The etch step (*Ge)2(*GeH)Ge(NH2) + H2O(g) → (*Ge)2Ge(NH2)(OH) + *GeH2 (H2O breaking the Ge-Ge dimer bond) on H-terminated Ge(100)-(2×1) (one H per dimer atom) (1.28 nm² cell) was studied in rev-vdW-DF2//r²SCAN+rVV10 (remark: not checked against measurements), where its adsorption energy before reaction (negative if bound) equals -0.41 eV and its reaction energy (from the separated reactants to the product) equals -0.04 eV.
An In atom (bonded to 6 O at 2.09 to 2.26 Å) in amorphous 4:1:1 indium-gallium-zinc oxide (defect-free, quenched sample 6) was studied in LAK on r²SCAN geometries (remark: such values missed their lab check, which had only other elements; a learned potential made the glass; the sign means little, as η is near 1), where its quadrupole coupling C_Q of ¹¹⁵In equals -139 MHz.